DFT results

gas-phase oxidative addition MoCp2 + CH3OH → MoH(CH3O)Cp2 by transition-state theory with Eckart tunneling on r2SCAN-D4//ωB97X-D3(BJ) (remark: the same calculation in ωB97M-V missed its lab check on rates; needs a change of spin, so may be far slower; another path, which needs no crossing of spins, may set the rate; may be far slower at low pressure) => base-10 logarithm of the bimolecular rate constant in cm³ molecule⁻¹ s⁻¹ for the singlet path at 200 °C in the high-pressure limit -18.1
protolytic elimination of HCl from BClI₂ + HI to form BI₃ in the gas phase by transition-state theory with Eckart tunneling on r2SCAN-D4//ωB97X-D3(BJ) (remark: the same calculation in ωB97M-V missed its lab check on rates) => base-10 logarithm of the limiting high-pressure rate constant k∞ in cm³ molecule⁻¹ s⁻¹ at 100 °C -25.9, base-10 logarithm of the limiting high-pressure rate constant k∞ in cm³ molecule⁻¹ s⁻¹ at 200 °C -23.3, base-10 logarithm of the limiting high-pressure rate constant k∞ in cm³ molecule⁻¹ s⁻¹ at 300 °C -21.6, base-10 logarithm of the limiting high-pressure rate constant k∞ in cm³ molecule⁻¹ s⁻¹ at 400 °C -20.3